crystal	system	theory	remark	result
a-SiO₂ (4.1 OH/nm²)	MoCl5 adsorbed on a full inhibitor layer of (dimethylamino)dimethyl(octyl)silane (bound by SiMe2(nOct)(NMe2) + H* → SiC10H23* + C2H7N; 2.8 per nm²), 1.45 nm² periodic slab model	transition-state theory on rev-vdW-DF2//r²SCAN+rVV10	not checked against measurements; one patch of a glass that a learned potential made; the slab has a lower form; with estimated vibrations	Arrhenius activation energy for molecular desorption (400 °C) 0.65 eV; log10(k_des/s⁻¹) for molecular desorption at 250 °C 10.2; log10(k_des/s⁻¹) for molecular desorption at 400 °C 11.6; log10(k_des/s⁻¹) for molecular desorption at 550 °C 12.5
Mo native oxide, modeled as a-MoO₃ with 4.1 OH/nm²	(1,3-cyclohexadiene)(p-cymene)ruthenium adsorbed, 1.46 nm² periodic slab model	transition-state theory on rev-vdW-DF2//r²SCAN+rVV10	not checked against measurements; one patch of a glass that a learned potential made	Arrhenius activation energy for molecular desorption (250 °C) 1.41 eV; log10(k_des/s⁻¹) for molecular desorption at 150 °C 2.0; log10(k_des/s⁻¹) for molecular desorption at 250 °C 5.2; log10(k_des/s⁻¹) for molecular desorption at 350 °C 7.3; log10(k_des/s⁻¹) for molecular desorption at 450 °C 8.9
bare Mo(110)	Mo(CO)6 adsorbed on a full inhibitor layer of diethyl sulfide (bound by Et2S → C2H5S* + C2H5*; 2.6 per nm²), less one molecule per cell,, 1.54 nm² cell	transition-state theory on r²SCAN+rVV10	not checked against measurements; the adsorbed molecule has taken so much charge that it has all but reacted; the inhibitors move aside, over an unknown barrier; the reference layer relaxed to a lower form; with estimated vibrations	Arrhenius activation energy for molecular desorption (250 °C) 4.24 eV; log10 of the frequency factor for molecular desorption in s⁻¹ at 250 °C 20.5; log10(k_des/s⁻¹) for molecular desorption at 150 °C -30.0; log10(k_des/s⁻¹) for molecular desorption at 250 °C -20.3; log10(k_des/s⁻¹) for molecular desorption at 350 °C -13.8
bare Rh(111)	HfCl4 adsorbed on a full inhibitor layer of (dimethylamino)trimethylsilane (bound by SiMe3(NMe2) → SiC5H14N* + ½ H2; 2.0 per nm²), less one molecule per cell,, 0.99 nm² cell	transition-state theory on r²SCAN+rVV10	not checked against measurements; r2SCAN+rVV10's magnetism here may be an artefact; with estimated vibrations	Arrhenius activation energy for molecular desorption (250 °C) 2.41 eV; log10 of the frequency factor for molecular desorption in s⁻¹ at 250 °C 17.5; log10(k_des/s⁻¹) for molecular desorption at 150 °C -11.2; log10(k_des/s⁻¹) for molecular desorption at 250 °C -5.7; log10(k_des/s⁻¹) for molecular desorption at 350 °C -2.0
a-HfO₂ (6.7 OH/nm²)	methoxo(methyl)bis(methylcyclopentadienyl)hafnium adsorbed on a full inhibitor layer of ethanol (bound by EtOH + OH* → C2H5O* + H2O; 5.9 per nm²), 1.19 nm² periodic slab model	transition-state theory on HSE06-D3(BJ)//r²SCAN+rVV10	not checked against measurements; one patch of a glass that a learned potential made; with estimated vibrations	Arrhenius activation energy for molecular desorption (250 °C) 0.80 eV; log10(k_des/s⁻¹) for molecular desorption at 150 °C 9.3; log10(k_des/s⁻¹) for molecular desorption at 250 °C 11.1; log10(k_des/s⁻¹) for molecular desorption at 350 °C 12.3
AlN(0001), with NH2 on three in four of the top Al atoms and NH3 on the rest, carrying the product of N-H* + MoCp2H2 → N-MoH2(C5H5)* + CpH	H2 adsorbed, 1.00 nm² periodic slab model	transition-state theory on HSE06-D3(BJ)//r²SCAN+rVV10	not checked against measurements; the polar slab has an unscreened field; the precursor's own reaction is doubtful	Arrhenius activation energy for molecular desorption (250 °C) 0.01 eV; log10(k_des/s⁻¹) for molecular desorption at 150 °C 12.8; log10(k_des/s⁻¹) for molecular desorption at 250 °C 12.9; log10(k_des/s⁻¹) for molecular desorption at 350 °C 12.9; log10(k_des/s⁻¹) for molecular desorption at 450 °C 12.9
clean (0001) facet of Ru	tris(acetylacetonato)rhodium adsorbed on a full inhibitor layer of aniline (bound by aniline → C6H6N* + ½ H2; 1.9 per nm²), less one molecule per cell,, 1.57 nm² periodic slab model	transition-state theory on rev-vdW-DF2//r²SCAN+rVV10	not checked against measurements; with estimated vibrations	Arrhenius activation energy for molecular desorption (250 °C) 1.45 eV; log10(k_des/s⁻¹) for molecular desorption at 150 °C 5.4; log10(k_des/s⁻¹) for molecular desorption at 250 °C 8.8; log10(k_des/s⁻¹) for molecular desorption at 350 °C 11.0
clean (110) facet of W	tetrakis(dimethylamido)molybdenum adsorbed on a full inhibitor layer of aniline (bound by aniline → C6H6N* + ½ H2; 2.7 per nm²), less one molecule per cell,, 1.48 nm² periodic slab model	transition-state theory on optB88-vdW//r²SCAN+rVV10	not checked against measurements; its electronic state is in doubt; with estimated vibrations	Arrhenius activation energy for molecular desorption (250 °C) 0.96 eV; log10(k_des/s⁻¹) for molecular desorption at 150 °C 7.2; log10(k_des/s⁻¹) for molecular desorption at 250 °C 9.4; log10(k_des/s⁻¹) for molecular desorption at 350 °C 10.9